{"formula": "BiSb3In4O12", "sg": "Pm", "xc": "DFT-r2SCAN", "mean distance from Bi to its 3 nearest neighbours [Å]": 2.200, "mean distance from Sb to its 3 nearest neighbours [Å]": 2.041}